Simulation summary

crystal & space group & case & theory & remark & result \\
\hline
transition state for N penetration into the Cu(110) surface & - & 1.8 N atoms/nm², between its most stable site on the surface and that up to 2.15 Å deep & rev-vdW-DF2 & - & largest displacement of a host atom 1.18 Å; strain energy of the host lattice 0.76 eV \\
clean GaN(10-10) & - & ordered monolayer of the thiol C11H25NS (R-SH → RS* + H*, R = 11-aminoundecyl, H* on a surface anion) & r2SCAN+rVV10 on rev-vdW-DF2 geometries & not checked against measurements; a small difference, which magnifies errors & reaction energy per added molecule (on going from 2.43 to 3.04 per nm², negative if favourable) -4.1 eV; reaction energy per added molecule (on going from 3.04 to 4.06 per nm², negative if favourable) -4.0 eV \\
added Hf atom in a-Cu50Ta50 & - & relaxed from the largest voids, mean over sites & PBEsol on r2SCAN geometries & not checked against measurements; a learned potential made the glass; some hops end in hardly any well & solution energy at the easiest hop's saddle (against bulk Hf) 1.77 eV \\
an intermediate of the gas-phase ligand exchange NbF5 + Ga(CH3)3 → Nb(CH3)F4 + Ga(CH3)2F & - & singlet, with both the old and the new bonds & PBE0-D3(BJ)//ωB97X-D3(BJ) & not checked against measurements & enthalpy at 298 K relative to the separated reactants -43.7 kJ/mol \\
amorphous In-Ga oxide (In:Ga = 3:1) & - & In atom (bonded to 6 O; 3.74 Å from the defect) at interstitial H (charge +1; as a hydroxyl; nearest metals Ga at 2.2 Å, In at 2.6 Å, In at 3.0 Å, Ga at 3.1 Å and In at 3.2 Å) & LAK on r2SCAN geometries & such values missed their lab check, which had only other elements; a learned potential made the glass & quadrupole coupling C_Q of ¹¹⁵In 208 MHz \\
bare (110)-oriented niobium surface & - & ordered monolayer of the phosphonic acid C4H11O3P (R-PO(OH)2 → RPO3H* + ½ H2, R = butyl), 3.72 molecules per nm², 2 per cell & optB88-vdW on rev-vdW-DF2 geometries & not checked against measurements & reaction energy per molecule (from the uncoated surface and the gas, negative if favourable) -3.60 eV \\
Mn-doped Σ3 (112)[1-10] symmetric tilt grain boundary of fcc Rh & - & substituting for Rh, 1.41 solute atoms per nm² & r2SCAN + Landauer transport & this method missed its lab check on pure metals' clean boundaries; the solute hardly binds there; the solute's site lies off the boundary plane; what a magnetic solute adds depends strongly on the functional; may not be converged & specific resistance added to the clean boundary's 0.055 fΩ m²; specific resistance 0.422 fΩ m²; mean electron reflection probability 49.4 %; Landauer conductance per area 1.170 ×10¹⁵ S/m² \\
cubic Sc2O3 & No. 206 & V(O)–N(O), charge +1, C1 symmetry, atom: the defect's N, with 4 Sc as neighbours & r2SCAN & - & on-site force constant (stiffest axis, with all other atoms held) 23.9 eV/Å²; on-site force constant (middle axis, with all other atoms held) 11.8 eV/Å²; on-site force constant (softest axis, with all other atoms held) 6.63 eV/Å² \\
bare monoclinic HfO2(-111) & - & one impact of a neutral 5 eV Cl atom, incident along the normal, on a line that passes 0.80 Å from O 1.2 Å below the top and 1.59 Å from Hf 1.2 Å below the top, slab at 0 K, depths below the host's highest atom, negative above it & r2SCAN molecular dynamics & one trajectory, not a mean & depth of the projectile (at 1.3 fs) -2.93 Å; depth of the projectile (at 13.1 fs) -2.30 Å; depth of the projectile (at 24.7 fs) -1.67 Å; depth of the projectile (at 36.2 fs) -1.04 Å; depth of the projectile (at 52.1 fs) -0.35 Å; depth of the projectile (at 59.9 fs) -0.18 Å \\
α-cristobalite SiO2(101) with 4.9 single silanols per nm² & - & band of the Hf-O stretch of O bonded to Hf and Zr (mixed with the Zr-O stretch of O bonded to Hf and Zr; one mode per cell) at the reacting site after the step Zr-O-H* + HfCl4 → Zr-O-HfCl3* + HCl (earlier: ZrCl4 binds at O-H and loses Cl as HCl, then H2O replaces the grafted group's Cl with OH, releasing HCl (three times)), 1.6 nm² cell & PBEsol & not checked against measurements; the product may have lower forms; less sure, as it couples to atoms that were held; rough, from few k-points & infrared intensity (per cell, summed over both in-plane directions) 79 km/mol \\
cyclo[C(CHO)CHCHCHCH]_ads → cyclo[C(CO)CHCHCHCH]_ads + H_ads at the platinum (111) surface & - & - & harmonic transition-state theory on rev-vdW-DF2 & this method missed its lab check on barriers & log10 of the forward rate constant in s⁻¹ (200 °C) 9.0; log10 of the forward rate constant in s⁻¹ (300 °C) 9.9; log10 of the forward rate constant in s⁻¹ (400 °C) 10.5; log10 of the backward rate constant in s⁻¹ (300 °C, per site at unit coverages) 4.1 \\
glassy In2O3 & - & O atom (bonded to 3 In; to 4 In without the defect; 3.40 Å from the defect) at an O vacancy (charge 0; the missing O was bonded to 3 In; nearest metals In at 1.8 Å, In at 2.0 Å, In at 2.6 Å, In at 3.5 Å and In at 3.8 Å) & r2SCAN & such values missed their lab check; a learned potential made the glass; the structure isn't a minimum in HSE06 & quadrupole coupling C_Q of ¹⁷O 3.50 MHz; field-gradient asymmetry η 0.75 \\
BN & F-43m & C on N's site next to Si on B's site, in its lowest form at each charge & HSE06 & a charge isn't stable at this strain; not checked against measurements & change in formation energy at a hydrostatic volume change of +1.5% (charge +1, Fermi level at the valence band top) -311 meV; change in formation energy at -2% biaxial strain in the (001) plane in the most favourable orientation (charge +1, Fermi level at the valence band top) 706 meV; change in formation energy at +2% biaxial strain in the (001) plane in the most favourable orientation (charge +1, Fermi level at the valence band top) -519 meV; change in formation energy at -1% strain under uniaxial stress along [110] in the most favourable orientation (charge +1, Fermi level at the valence band top) 179 meV; change in formation energy at +1% strain under uniaxial stress along [110] in the most favourable orientation (charge +1, Fermi level at the valence band top) -140 meV \\
diffusion of the pair of substitutional P and a vacancy on Si sites along the coincidence interface of tetragonal WSi2(110) with Ti-terminated TiN(111) & - & matched at 4:9 surface cells, rotated by 0.2°, TiN strained by 1.2% and 0.4% & RPBE & the same calculation in r2SCAN missed its lab check; an idealized interface & segregation energy from the same defect in bulk WSi2 (negative if bound) -1.13 eV \\
cubic diamond (C) & - & Mg(C)–Al(C), charge 0, spin 1/2, about Cs symmetry, nucleus: C with 3 C at 1.50 to 1.53 Å and 1 Al at 1.93 Å, with the most spin, mean of 2 alike & HSE06 & - & principal ¹³C hyperfine value (smallest in size) 39.9 MHz; principal ¹³C hyperfine value (middle in size) 40.5 MHz; principal ¹³C hyperfine value (largest in size) 127 MHz; core-polarization part of the isotropic ¹³C hyperfine coupling -32.6 MHz \\
interstitial C defect in the near-interface region of an Al2O3/4H-SiC(0001) stack & - & 3.6 Å into the 4H-SiC from interface 2, the C face, (000-1), of 4H-SiC against Al2O3, bonded to 1 C + 3 Si at charge +2, bonded to 1 C + 3 Si at charge -2 & HISS & one site in one model; a metastable level in HSE06; includes a wider rearrangement of the stack; not converged with the cell's size; the same calculation in HSE06 missed its lab check & transition level above valence band of 4H-SiC (+2/+1) 1.56 eV; transition level above valence band of 4H-SiC (+1/0) 1.11 eV \\
hydrogenated amorphous silicon carbide (SiC:H) with 42% H (modelled as Si40C44H60) & - & reaction Si-CH3 + CH3OH → Si-OCH3 + CH4 of one molecule with one Si-CH3 bond, at one 1.87 Å bond picked for a low transition state, with the attacked Si bonded to 1 H and 3 C, and the leaving C to 3 H and 1 Si at angles of 107°, 112° and 114° to the bond, with the molecule beside it, before it reacts & r2SCAN+rVV10 & the glass is a bond-switching model & distance from the attacked Si to the leaving C 1.86 Å; distance from the attacked Si to the molecule's O 3.73 Å; distance from the molecule's O to the transferred H 0.97 Å; distance from the leaving C to the transferred H 3.31 Å \\
the gas-phase reaction MoH2Cp2 + cyclo[CH2SiH2CH2SiH2] → MoH(CH2SiH2CH2SiH3)Cp2 & - & second reactant: a molecular model of a carbosilane ring of two Si; surface modeled: a low-k organosilicate & ωB97X-D3(BJ) & - & Mo-H distance (reacting bond in the first reactant) 1.67 Å; Mo-H Mayer bond order (reacting bond in the first reactant) 0.84; Hirshfeld charge on the Mo in the first reactant 0.35 e; Si-C distance (reacting bond in the second reactant) 1.89 Å; Si-C Mayer bond order (reacting bond in the second reactant) 1.03; Hirshfeld charge on the Si at the reaction site in the second reactant 0.34 e \\
Nb–N bond-breaking reaction of NbO(OH)2-NHNbO(OH)2 (a cluster representing an oxidized niobium nitride surface) with F⁻ in water & - & 3 further explicit waters, etchant at 1 mol/L, a path on which the metal first binds the new group & ωB97M-V/SMD//B3LYP-D4 & this method missed its lab check; includes the metal's uptake of water; the metal may hold too few waters; forms with a further bridge, which can be much lower, were left out & electronic energy of the reactant complex relative to the separated reactants -172.7 kJ/mol; electronic energy of the second transition state relative to the separated reactants (Nb-N breaks) -155.5 kJ/mol \\
In-Ga-O in the amorphous phase (In:Ga at. ratio 1:2) & - & O atom (bonded to 2 In and 1 Ga; 3.62 Å from the defect) at an O vacancy (charge 0; the missing O was bonded to 3 In and 1 Ga; nearest metals In at 1.7 Å, Ga at 2.1 Å, In at 2.3 Å, In at 2.4 Å and Ga at 3.0 Å) & LAK on r2SCAN geometries & such values missed their lab check; a learned potential made the glass & quadrupole coupling C_Q of ¹⁷O 4.06 MHz \\
low-density amorphous InGaZnO4 (5.24 g/cm³) & - & Zn atom (with a share of the trapped electrons; neighbours O at 1.92 and 2.05 Å; H at 1.81 Å; nearest metal In at 2.54 Å; 1.25 Å from the defect) at an O vacancy with one H 2.5 Å away (charge -1; as H on metal; the missing O was bonded to 1 In and 2 Zn; the metals nearest to the vacant site are Zn at 1.2 Å, In at 1.9 Å, Zn at 2.8 Å, Ga at 3.1 Å and Ga at 3.4 Å) & r2SCAN & not checked against measurements; a learned potential made the glass; metals trap two of the electrons, and in HSE06 such forms are almost never as stable as charge +1; without the cell's charged background, about 0.2 eV higher per unit of positive charge; with the core hole its sign may differ & initial-state Zn 1s binding-energy shift (relative to its element's mean in the defect-free film) 1.06 eV; initial-state Zn 1s binding-energy shift (relative to the same atom without the defect) 1.00 eV \\
rutile SnO2 & No. 136 & In(Sn)–Ga(Sn), charge -1, spin 1/2, about Cs symmetry, nucleus: Sn with 6 O at 2.01 to 2.16 Å, 2.16 Å from the atom with the most spin & HSE06 & the isotropic part lacks core polarization & isotropic ¹¹⁹Sn hyperfine coupling a 141 MHz; axial ¹¹⁹Sn hyperfine coupling b (A∥ = a + 2b) 6.89 MHz \\
gaseous P(NH2)3 & - & name: triaminophosphine & G0W0@ωB97X-D3(BJ)//ωB97X-D3(BJ) & not checked against measurements & binding energy of occupied level 10 (counted from the highest, with levels of like energy grouped) 26.6 eV; binding energy of occupied level 11 (counted from the highest, with levels of like energy grouped) 28.1 eV \\
reaction Ru(EtCp)2* → Ru(EtCp)* + (EtCp)* on Ru(10-15) precovered with 1.2 (EtCp) per nm² & - & 1.69 nm² cell & harmonic transition-state theory on rev-vdW-DF2 & this method missed its lab check on clean surfaces' barriers; an adsorbate's ring lies on the surface, and has nearly left its metal; an adsorbed state may be short-lived; the barrier may be far too high, as the path may not begin at the reactant's lowest pose; may be too fast, as any rise to the separated fragments isn't counted & log10 of the forward rate constant in s⁻¹ (200 °C) 8.6; log10 of the forward rate constant in s⁻¹ (300 °C) 9.3; log10 of the forward rate constant in s⁻¹ (400 °C) 9.8 \\